First-principles data

TiP-type HfP (P63/mmc) by PBEsol + SOC -> plasma frequency along the a axis 3.2 eV, ħω_p,c 2.3 eV